First-principles data

KNaTeBr₆ in P312, -0.5% uniaxial deformation along [112̄0] / DFT (r2SCAN) / lattice constant c: 7.029 Å / density: 3.375 g/cm³ / mean distance to the nearest neighbour: 2.815 Å / shortest distance from Br to its first shell of neighbours: 2.728 Å / longest distance from Br to its first shell of neighbours: 3.307 Å / mean transverse strain: 0.211 %
ZnBiBr in Cmcm, on the lattice of ZnBiI / r2SCAN+D3(BJ) / lowest optical phonon at the zone centre (negative if imaginary): 20.12 cm⁻¹